compound	space group	functional	bulk modulus [GPa]
BaCaSnZn	F-43m, no. 216	PET-OMat-S (machine-learned potential)	28
Pd4In3GaSn4	P-43m	HSE06	89
CaMg6In2	P4/mmm	r²SCAN	40
GeSi₇Ta₄	P4mm, no. 99	PBEsol	189